Computed values

At the RPBE level, MoCo (Pm-3m) shows a formation energy from the elements of 0.25 eV/atom.
At the HSE06+D3(BJ) level, β-K3Bi (lattice parameters set to Rb3Bi values) shows a computed bandgap energy of 0.27 eV.
According to GFN1-xTB (tight binding), Bi3Te2Se (P3m1) (+0.5% (0001) biaxial strain) has a volume of 29.6 Å^3/atom.
According to revPBE, WCr3O8 (Pm) has a D(E) averaged from about 0.4 eV below to about 0.4 eV above EF of 0.310 states/eV per atom, a DOS spin polarization near EF of 75.43 % and a maximum local spin moment of 2.565 μB.